Calculated properties

According to DFT (PBEsol), Hf₂Ta₂C₃ (hafnium tantalum carbide) (C2/m) has a density of electronic states g(E) within roughly 0.2 eV on either side of the Fermi level of 0.283 states/eV per atom, an isotropic shear modulus μ (Hill approximation) of 155.0 GPa, a VRH-averaged elastic modulus E of 380.8 GPa, a Poisson's ratio from the Hill-averaged bulk and shear moduli of 0.228, a speed of sound (longitudinal, polycrystalline) of 5.662 km/s and a polycrystalline transverse sound velocity of 3.360 km/s.

At the BEEF-vdW level, a (101̄0) slab of TaW₆ intermetallic (R3̄) (10.3 Å film) shows a density of electronic states g(E) within roughly 0.2 eV on either side of the Fermi level of 0.703 states/eV per atom.